Simulation summary

According to rSCAN, a vanadium-on-Hf substitution in hafnium(IV) oxide (HfO₂) (space group #137) (25% V doping) has a net spin magnetization integrated over the cell of 1 μB and a largest local spin magnetic moment μ_spin of 0.938 μB. According to DFT-r2SCAN, Co_B in c-boron nitride (sublattice concentration 1/27) has a net spin magnetization integrated over the cell of 2 μB and a largest local spin magnetic moment μ_spin of 1.489 μB. At the WC level, Va_Cs⁰ in caesium manganese bromide (CsMnBr₃) (space group #194) (30 atoms/cell) (remark: not the ground state) shows a net spin magnetization integrated over the cell of 29 μB and a largest local spin magnetic moment μ_spin of 4.382 μB. According to vdW-DF, Sn_Bi in BiCa₂O₆Sb (space group #146) (sublattice concentration 1/4) has a net spin magnetization integrated over the cell of 1 μB and a largest local spin magnetic moment μ_spin of 0.286 μB. At the r2SCAN+rVV10 level, Fe substituting for Pd in BaLa2PdO5 (space group P4/mbm) (1 in 4) shows a net spin magnetization integrated over the cell of 4 μB and a largest local spin magnetic moment μ_spin of 3.433 μB. According to DFT (LDA), Sb_Sn in a sheet of tin(IV) oxide (SnO₂) (sublattice concentration 1/12) (remark: doubtful: the moment doesn't fit the electron count, so bands are partly filled on this k-mesh) has a net spin magnetization integrated over the cell of 0.500 μB and a largest local spin magnetic moment μ_spin of 0.077 μB. At the MGGAC level, Ti_Ga in gallium sesquitelluride (Ga₂Te₃) (space group #109) (sublattice concentration 1/12) shows a net spin magnetization integrated over the cell of 1.027 μB and a largest local spin magnetic moment μ_spin of 0.964 μB. According to optB88-vdW, N_O (site 3 of 3) in CrLa₂O₆ (space group #15) (sublattice concentration 1/24) has a net spin magnetization integrated over the cell of 1 μB and a largest local spin magnetic moment μ_spin of 0.815 μB. According to DFT-r2SCAN, Re_Cu in T′-lanthanum copper oxide (space group #139) (sublattice concentration 1/5) has a net spin magnetization integrated over the cell of 0.955 μB. At the DFT-r2SCAN level, a rhenium dopant on a tin site in kesterite Cu2ZnSnSe4 (1 of 5 replaced) shows a net spin magnetization integrated over the cell of 1.074 μB and a largest local spin magnetic moment μ_spin of 0.598 μB. At the r2SCAN+D3(BJ) level, Mo substituting for Ga in Ga2S2Te (space group I41md) (1 in 16) (remark: doubtful: the run may have ended in a false, metastable or unconverged electronic or spin state) shows a net spin magnetization integrated over the cell of 1 μB and a largest local spin magnetic moment μ_spin of 0.676 μB. At the r2SCAN+rVV10 level, Bi_Sn in Mg₂P₄SiSn (space group #82) (sublattice concentration 1/8) shows a net spin magnetization integrated over the cell of 1 μB and a largest local spin magnetic moment μ_spin of 0.116 μB. At the AM05 level, Sn_Ag in orthorhombic AgCNS (sublattice concentration 1/8) shows a net spin magnetization integrated over the cell of 1 μB and a largest local spin magnetic moment μ_spin of 0.400 μB. According to DFT-HSE06, B_C in AuCMnY₂ (space group #123) (sublattice concentration 1/6) has a net spin magnetization integrated over the cell of 0.001 μB and a largest local spin magnetic moment μ_spin of 3.524 μB. At the DFT (LDA) level, Va_V⁰ in HTe₂V (space group #160) (28 atoms/cell) (remark: doubtful) shows a net spin magnetization integrated over the cell of 0.003 μB and a largest local spin magnetic moment μ_spin of 0.000 μB. According to SCAN+rVV10, Sn_Ta in Ba₂BiO₆Ta (space group #148) (sublattice concentration 1/4) (remark: doubtful) has a net spin magnetization integrated over the cell of 1 μB. According to DFT-HSE06, Hf_Cd in stannite-type CdCu₂SiTe₄ (sublattice concentration 1/4) (remark: doubtful) has a net spin magnetization integrated over the cell of 0.000 μB. According to r2SCAN+rVV10, Pd_B in low-pressure magnesium boronitride (sublattice concentration 1/8) has a net spin magnetization integrated over the cell of 1 μB and a largest local spin magnetic moment μ_spin of 0.587 μB. At the r2SCAN+rVV10 level, Va_P⁰ (next to 1 Ga and 3 In) in Ga₄In₂P₃Sb₃ (space group #156) (48 atoms/cell) (remark: doubtful) shows a net spin magnetization integrated over the cell of 0.069 μB and a largest local spin magnetic moment μ_spin of 0.008 μB. At the DFT-r2SCAN level, Lu₂O₇SeV₂ (space group #1) (closely spaced dopants) shows a net spin magnetization integrated over the cell of 2 μB and a largest local spin magnetic moment μ_spin of 0.766 μB. According to HLE17, Sn_Ga in AlGaNiO₄ (space group #74) (sublattice concentration 1/4) (remark: not the ground state; doubtful) has a net spin magnetization integrated over the cell of 7.069 μB. According to DFT-r2SCAN, N_O (site 3 of 5) in magnesium chromate(VI) (MgCrO₄) (space group #12) (sublattice concentration 1/32) has a net spin magnetization integrated over the cell of 1 μB and a largest local spin magnetic moment μ_spin of 0.591 μB. At the DFT-r2SCAN level, Mg_Ni in L12 FeNi₃ (space group #221) (sublattice concentration 1/24) (remark: doubtful) shows a net spin magnetization integrated over the cell of 40.13 μB. At the mBEEF level, Ti_Ca in cubic antiperovskite Ca₃GeO (space group #221) (sublattice concentration 1/24) shows a net spin magnetization integrated over the cell of 2 μB and a largest local spin magnetic moment μ_spin of 1.615 μB.